Simulation summary

Task: estimate the HSE03 result for Zr3TiO8 (Pmm2).
Answer: calculated direct gap Eg,dir 4.151 eV

Q: What does HSEsol give for Rb2SrGeI6 (P4/mmm, tetragonal) (at 1.5 GPa)?
A: The calculated direct gap Eg,dir is 1.762 eV.

Q: What does PBEsol give for Co3Pt2Cu3 (P4mm, tetragonal) (+5.4% shear strain between [001] and [110])?
A: The net magnetization is 0.72 μ_B/atom.

Q: What does PBEsol give for Mo2Co3Pd3 (Pmmm, orthorhombic)?
A: The density of states at the Fermi energy is 1.228 states/eV per atom, the spin polarization ratio near the Fermi energy is 21.19 % and the largest single-site spin moment (m_max) is 0.680 Bohr magnetons.

Task: estimate the PBEsol result for CdMnSe2 (Cm) (+1.5% uniaxial strain along [001]).
Answer: electron effective mass m* 0.15 m_0

Task: estimate the r2SCAN result for Sn2CGe (R3m, rhombohedral).
Answer: near-Fermi-level density of states (DOS, window half-width ≈ 0.2 eV) 0.161 states/eV per atom and average Fermi velocity 4.548 10⁵ m/s

Task: estimate the PET-OMat-S (machine-learned potential) result for Ti3C2F (P-4m2, tetragonal) (+2.25% shear strain between [100] and [001]).
Answer: energy difference ΔE with respect to the unstrained lattice 0.418 meV/atom and shear stress 0.674 GPa

Task: estimate the PBEsol result for HfCoIr2Si4 (Pm, monoclinic).
Answer: ρ_calc 10.72 g/cm³, average nearest-neighbor distance ⟨dNN⟩ 2.354 Å, lattice parameter a 5.491 Å, unit cell dimension b 3.673 Å, cell parameter along the c axis 5.754 Å and lattice angle β of the conventional cell 101.4 °

Q: What does HSE06@PBE give for Mg7PbSe6Te2 (Amm2, orthorhombic) (-1.2% uniaxial strain along [001])?
A: The calculated direct gap Eg,dir is 2.576 eV.

Task: estimate the r2SCAN result for NbFeSb half-Heusler (+2.25% shear strain between [001] and [110]) (remark: without LO-TO splitting).
Answer: highest Γ-point phonon frequency 271 cm^-1

Task: estimate the PBE+D3(BJ) result for 4H-SiC (P63mc) (started as P63mc (form 1)) (remark: doubtful: it includes the strain energy of another functional's geometry).
Answer: formation energy -0.29 eV atom⁻¹
As measured, SiC (P63mc) has a formation enthalpy of -66.6 kJ/mol, or -0.345 eV/atom (4H).

Task: estimate the SevenNet-l3i5 (machine-learned potential) result for Ti2CuAl (Pmmm, orthorhombic).
Answer: cell volume per atom 15.1 A^3/atom

Q: What does PBE0@PBE give for a sheet of AlCl3 (-1% biaxial strain in its plane)?
A: The electron affinity is 1.36 eV.

Task: estimate the SevenNet-l3i5 (machine-learned potential) result for CoFePt2Ni4 (Pmmm).
Answer: cell volume per atom 12.1 A^3/atom

Q: What does LDA give for AgCuCl2 (P3m1) (+2.4% biaxial strain in the (0001) plane)?
A: The calculated direct gap Eg,dir is 0.355 eV.

Task: estimate the PBEsol result for RbSr2AsBr2 (P-6m2, hexagonal).
Answer: elastic constant C13 11.86 GPa, elastic constant C33 49.91 GPa, elastic constant C44 12.99 GPa, VRH Poisson's ratio 0.271, longitudinal sound speed in the polycrystalline material 3.288 km s⁻¹ and transverse acoustic velocity vT in polycrystalline form 1.843 km s⁻¹